Calculations on the protonolysis reaction TiF2I2(g) + HF(g) → TiF3I(g) + HI(g) with ωB97M-V//ωB97X-D3(BJ) (remark: this method missed its lab check on transition metals' reaction enthalpies) yield a ΔrH(298 K) of -46.0 kJ/mol, a reaction Gibbs energy ΔrG at 100 °C and 1 bar of -47.3 kJ/mol, a reaction Gibbs energy ΔrG at 200 °C and 1 bar of -47.9 kJ/mol, a reaction Gibbs energy ΔrG at 300 °C and 1 bar of -48.6 kJ/mol and a reaction Gibbs energy ΔrG at 400 °C and 1 bar of -49.3 kJ/mol. With PW6B95-D3(BJ)//ωB97X-D3(BJ), we obtain for the gas-phase protolysis BBr2NH2 + NH3 → BBr(NH2)2 + HBr a ΔrH(298 K) of -27.2 kJ/mol.